Simulation summary

According to hybrid DFT (HSE06), Rh2PbAs (space group Pmc2_1, #26) has a computed VBM–CBM gap of 0.00 eV.
At the WC level, InScZnO4 (space group R3m, #160) (-1% biaxial strain in the (0001) plane) shows a computed VBM–CBM gap of 1.86 eV.
At the PBEsol+SOC level, TiVPb2S8 (space group P-3m1, #164) (on the lattice of TiVSn2S8) shows a computed VBM–CBM gap of 0.00 eV.
According to PBEsol+DMFT, Ru2N (space group I4_1/amd, #141) has a computed VBM–CBM gap of 0.00 eV.